rev-vdW-DF2 gives Si7C4Ge3 [#160] (external pressure of 1.5 GPa) a density of states within about 0.4 eV of the Fermi energy of 0.247 states/eV per atom.
PBEsol gives Mo2Cr2CN3 [#187] (P-6m2-ordered, unlike-pair fraction 15%) a density of states within about 0.4 eV of the Fermi energy of 0.528 states/eV per atom and an energy relative to the P3m1 ordering of 17.57 meV per atom.
r2SCAN predicts that ZrTiN2 [#12] (R-3m-ordered) has a density of states within about 0.4 eV of the Fermi energy of 0.384 states/eV per atom and an energy relative to the C2/m ordering of -1.158 meV per atom.
LDA predicts that WMo3Te8 [Pm] has a density of states within about 0.4 eV of the Fermi energy of 0.358 states/eV per atom.
rev-vdW-DF2 predicts that ReMoO6 [#74] (external pressure of 4.5 GPa) has a density of states within about 0.4 eV of the Fermi energy of 0.162 states/eV per atom.
PBE gives Ca2Si3C [R32] (+2.4% uniaxial strain along [1-100]) a density of states within about 0.4 eV of the Fermi energy of 0.304 states/eV per atom, a strain energy of 2.514 meV per atom and a longitudinal stress in uniaxial tension (+) or compression (−) of 1.910 GPa.
PW91 gives TiCrO4 [#31] ([010]–[001] shear strain: +2.25%) a density of states within about 0.4 eV of the Fermi energy of 0.199 states/eV per atom, a DOS spin polarization near E_F of 99.43 % and a maximum local spin moment of 1.999 Bohr magnetons.
r2SCAN+D4 gives La4B2N5 [#12] a density of states within about 0.4 eV of the Fermi energy of 0.111 states/eV per atom.
PBE gives MoFeB [#69] a density of states within about 0.4 eV of the Fermi energy of 0.716 states/eV per atom and a maximum local spin moment of 1.892 Bohr magnetons.
LDA predicts that NbWTi2O8 [#6] (ε_biax = -1.5% in the (001) plane) has a density of states within about 0.4 eV of the Fermi energy of 0.394 states/eV per atom, a strain energy of 4.204 meV per atom and a mean in-plane stress σ_∥ (positive = tensile) of -4.306 GPa.
LDA predicts that TiZrSe4 [#166] (external pressure of 10 GPa) has a density of states within about 0.4 eV of the Fermi energy of 0.518 states/eV per atom.
LDA predicts that WTi3O8 [C2/m] (+1.5% biaxial strain in the (010) plane) has a density of states within about 0.4 eV of the Fermi energy of 0.460 states/eV per atom and a maximum local spin moment of 0.000 Bohr magnetons.
PBE predicts that Fe3Co2Pt [Imma] has a density of states within about 0.4 eV of the Fermi energy of 0.910 states/eV per atom, a DOS spin polarization near E_F of -62.42 % and a maximum local spin moment of 2.814 Bohr magnetons.
optB88-vdW predicts that Ru5Co3Al8 [#47] ([010]–[001] shear strain: +2.25%) has a density of states within about 0.4 eV of the Fermi energy of 0.592 states/eV per atom.
PBEsol predicts that ZrP2 [#62] (-1% [010] uniaxial strain) (remark: doubtful: the average over energy may be far from the value at the Fermi level itself, and can even change the other way) has a density of states within about 0.4 eV of the Fermi energy of 0.184 states/eV per atom.
AM05 gives TiTaO4 [#113] (ε_biax = -1.5% in the (001) plane) a density of states within about 0.4 eV of the Fermi energy of 0.528 states/eV per atom, a DOS spin polarization near E_F of 46.89 %, a maximum local spin moment of 0.664 Bohr magnetons, a strain energy of 6.104 meV per atom and a mean in-plane stress σ_∥ (positive = tensile) of -5.609 GPa.
LDA predicts that TiNb3Co8 [P-4m2] has a density of states within about 0.4 eV of the Fermi energy of 1.547 states/eV per atom, a DOS spin polarization near E_F of -1.61 % and a maximum local spin moment of 0.071 Bohr magnetons.
r2SCAN predicts that Mo2CuNiAl8 [P4/mmm] (-3.6% biaxial strain in the (100) plane) has a density of states within about 0.4 eV of the Fermi energy of 0.197 states/eV per atom, a strain energy of 31.58 meV per atom and a mean in-plane stress σ_∥ (positive = tensile) of -8.369 GPa.
LAK predicts that NbMo3Se8 [Pmm2] (-0.75% biaxial strain in the (001) plane) (remark: doubtful) has a density of states within about 0.4 eV of the Fermi energy of 0.247 states/eV per atom.
PW91 gives WMo3N2 [#8] (ε_biax = -1.5% in the (001) plane) a density of states within about 0.4 eV of the Fermi energy of 0.619 states/eV per atom.
PBEsol predicts that HfIr3Rh3As4 [Amm2] (+1% biaxial strain in the (100) plane) has a density of states within about 0.4 eV of the Fermi energy of 0.510 states/eV per atom.
r2SCAN+rVV10 predicts that WCo2Ni2Si7 [#160] has a density of states within about 0.4 eV of the Fermi energy of 0.299 states/eV per atom.
PBEsol predicts that Ru3Cu2NiAl6 [#65] has a density of states within about 0.4 eV of the Fermi energy of 0.300 states/eV per atom.
rVV10 predicts that Sn2S2SeTe [#156] has a density of states within about 0.4 eV of the Fermi energy of 0.532 states/eV per atom.
PBEsol gives Ti2V2CN [#12] ((001) biaxial strain, ε_∥ = +1%, ε_⊥ = 0) a density of states within about 0.4 eV of the Fermi energy of 0.638 states/eV per atom, a strain energy of 3.872 meV per atom and a mean in-plane stress σ_∥ (positive = tensile) of 5.418 GPa.
PBE+D3(BJ) predicts that WSnS4 [#51] has a density of states within about 0.4 eV of the Fermi energy of 0.318 states/eV per atom.
r2SCAN predicts that filled skutterudite LaRu4P12 (ε_biax = -1% in the (001) plane) has a density of states within about 0.4 eV of the Fermi energy of 0.159 states/eV per atom.
PBE predicts that Sb8Se3Te [#156] ((0001) biaxial strain, ε_∥ = -3.6%, ε_⊥ = 0) (remark: doubtful) has a density of states within about 0.4 eV of the Fermi energy of 0.415 states/eV per atom.
PBEsol gives LaRu3Si2 [P6/mmm] (started as P6/mmm) a density of states within about 0.4 eV of the Fermi energy of 0.841 states/eV per atom.
revPBE gives PdNi7Si4 [#164] (external pressure of 5 GPa) a density of states within about 0.4 eV of the Fermi energy of 0.487 states/eV per atom.
optB88-vdW gives B2NSb [#38] a density of states within about 0.4 eV of the Fermi energy of 0.268 states/eV per atom.
WC predicts that MoCo [R-3m] (+1.5% biaxial strain in the (0001) plane) has a density of states within about 0.4 eV of the Fermi energy of 1.187 states/eV per atom and a maximum local spin moment of 0.930 Bohr magnetons.